cubic Ga2Ni6Ho3 (Im-3m, No. 229) by DFT-r2SCAN (remark: 4f levels left out) → calculated bandgap energy 0.00 eV
MgPd2Sn (I4/mmm), (114) surface, slab: large by the study of adsorption in BEEF-vdW (on RPBE's structures) → σ_BEEF-vdW(ΔE_ads(H)) 0.08 eV, σ(E_ads) of CO from the BEEF-vdW ensemble 0.11 eV, BEEF-vdW ensemble uncertainty in the adsorption energy difference between H and CO 0.07 eV
Cd2Ti4N3 (R-3m) by DFT-r2SCAN → theoretical density 6.66 g/cm3, energy above the lowest-energy combination of other phases 7 meV per atom, cohesive energy per atom 5.29 eV/atom, total density of states (TDOS) at E_F 0.44 per eV per atom
Au2Al3Pb (R-3m) by DFT-r2SCAN → formation enthalpy -0.35 eV/atom
hexagonal Y5Ge3C (P63/mcm, No. 193) by DFT-r2SCAN → bulk elastic modulus 81 GPa
Li3Ru2IrAl6 (P-3m1) by DFT-r2SCAN → net magnetic moment μ 0.00 Bohr magnetons per atom
cubic InHg2Sr (Fm-3m, No. 225) by r2SCAN+rVV10 → net magnetic moment μ 0.00 Bohr magnetons per atom
cubic GaRhTa6 (Pm-3, No. 200) by DFT-r2SCAN → G 100 GPa, modulus of elasticity 259 GPa
cubic NiScAs (F-43m, No. 216) by DFT-HSE06 → formation enthalpy -1.14 eV/atom
tetragonal Pd5AcSi (P4/mmm, No. 123) by DFT-r2SCAN → theoretical density 10.47 g/cm3, energy above the lowest-energy combination of other phases 80 meV per atom, cohesive energy per atom 4.79 eV/atom, total density of states (TDOS) at E_F 0.17 per eV per atom
tetragonal Al2Mg3Ge3P8 (P-4, No. 81) by DFT-r2SCAN → G 39 GPa, modulus of elasticity 100 GPa
tetragonal BeB2C2 (P-421m, No. 113) by DFT-r2SCAN → formation enthalpy 0.06 eV/atom
triclinic GdYBiSc3O12 (P1, No. 1) by DFT-r2SCAN (remark: the magnetic order is undecided) → largest atomic magnetic moment 6.83 Bohr magnetons, magnetic polarization J 0.37 T, energy by which FM order is favored over the best competing order -1 meV per magnetic atom
orthorhombic In4NiK (Cmcm, No. 63), (010)-oriented surface, non-spin-polarized by DFT-r2SCAN → workfunction 3.74 eV
Si31C33 (P-43m), ion: Cu, by: interstitial, directions: 1 by HSE06 (on a learned potential's structures, which DFT didn't relax again where its forces were small, with any size correction from that potential's own relaxations, and in HSE06's lattice) (remark: here with no correction for the supercell's size) → HSE06 migration barrier of interstitial Cu along the lowest-energy path 2.04 eV
Pb4Zr9N6 (R-3m) by DFT-r2SCAN → theoretical density 8.94 g/cm3, energy above the lowest-energy combination of other phases 64 meV per atom, cohesive energy per atom 6.08 eV/atom, total density of states (TDOS) at E_F 0.45 per eV per atom